DFT results

Compound & Space group & Functional & Average volume per atom [Å³/atom] \\
\hline
Cs4CuNiF8 & P4/mmm & PBE+U & 19.6 \\